Simulation summary

At the rev-vdW-DF2 level, orthorhombic WMoRe₂Te₈ (space group Imm2, #44) shows a mean atomic volume of 26 Å3/atom.